Computed values

B2 Co2 Y1 [I4/mmm, tetragonal], (101) facet, 13.3 Å slab / DFT (r2SCAN) / work function: 4.83 eV
Al1 In2 N3 [P3m1, trigonal], C replacing N (site 6 of 6), 1-in-18 replacement / DFT-PBEsol (remark: doubtful) / substitution energy: 3.67 eV
FeTeO4F [C2/c] / DFT-PBE (remark: not the ground state) / net moment: 0.71 μB per atom
As1 Ga3 P1 Sb1 [Imm2, orthorhombic], (010) facet, 4.1 Å slab / hybrid DFT (HSE06) / calculated band gap: 1.64 eV
GeSb2Te4 [R3m], sheet, 1 layer / rev-vdW-DF2 / calculated band gap: 0.38 eV
HfZrSi2S2 [P4mm] / PET-OMAD-S (machine-learned potential) / volume: 16.4 Å³ per atom
S2 Ti1 [P3̄m1, trigonal], freestanding sheet, 5L / PBE+D3(BJ) / mean distance to the nearest neighbour: 2.412 Å / height between the outermost atoms: 25.15 Å / mean spacing of the layers: 5.569 Å
ordered Cs₀.₂₅Rb₀.₇₅H [Pm3̄m, cubic] / DFT-PBEsol / volume: 27.4 Å³ per atom